DFT results

Calculations on Li3AuC4 (lithium gold carbide) (C2/m, monoclinic) with r²SCAN yield a calculated band gap of 2.75 eV. With GGA-PBE, we obtain for ClRe3S4 (P-1, triclinic) a net magnetic moment of 0.00 μB per atom.